Task: estimate the r²SCAN+D3(BJ) result for BaAg2SiTeS2Se (space group Cm) (remark: doubtful: it includes the strain energy of another functional's geometry).
Answer: ΔH_mix relative to BaAg₂SiS₃Se (Cm) and BaAg₂SiTe₃Se (Cm) 16.84 meV per atom

Q: What does r²SCAN+D3(BJ) give for BaAg2SiTe2SSe (space group Cm) (remark: doubtful: it includes the strain energy of another functional's geometry)?
A: The ΔH_mix relative to BaAg₂SiS₃Se (Cm) and BaAg₂SiTe₃Se (Cm) is 12.15 meV per atom.